Calculated properties

crystal & symmetry & system & method & result \\
\hline
Heusler HfNi2Al & Fm-3m & (110) surface, 10.6 Å film & HSE12s+SOC & work function φ 4.06 eV \\
InNb$_{4}$B$_{2}$P(11$\bar{2}$0) & P$\bar{6}$m2 & 6.5 Å thin film & SG4 & density of states within about 0.2 eV of the Fermi energy 0.514 states/eV per atom \\
Pt3Ag7 & Pmm2 & (110) surface, 6.9 Å film & r²SCAN & surface energy σ 1.12 J/m² \\
BaSr3S4 & P4/mmm & (110) surface, 12.2 Å film & GGA-PBEsol & surface energy σ 0.39 J/m² \\
MoNb$_{5}$Ti$_{2}$(100) & I4/mmm & 6.8 Å thin film & HSE & theoretical bandgap 0.00 eV \\
SrMgPd2 & R-3m & - & PET-MAD-S 1.6 (machine-learned potential) & cell volume per atom 23.0 Å³/atom \\
Ag$_{5}$Pt$_{3}$ & P4/mmm & - & HSE & density of states within about 0.4 eV of the Fermi energy 0.525 states/eV per atom \\
In$_{3}$NiMg$_{3}$Ge$_{2}$(10$\bar{1}$0) & P$\bar{6}$2m & 18.8 Å thin film & DFT-LDA & work function φ 4.17 eV \\